Simulation summary

Formula	Symmetry	Theory	Net moment [μB per atom]
Sc2Ge2TeF13	P-1	r2SCAN+rVV10	0.00
Ta₇BiP	Amm2	r2SCAN+rVV10	0.00
Au₂ZrTiO₅	Cm	r2SCAN+U	0.00
Sr₂AlSbO₅	Pna2₁	r²SCAN	0.00